[r2SCAN+rVV10] free-standing (100) slab of polar orthorhombic (Pca21) Hf₀.₅Zr₀.₅O₂ with 8 cation layers, c-axis polarization, alternating hafnium and zirconium planes, uncovered surfaces (remark: not checked against measurements): separation of cation layers 7 and 8 (layer 1 at the face with positive polarization charge) = 2.664 angstrom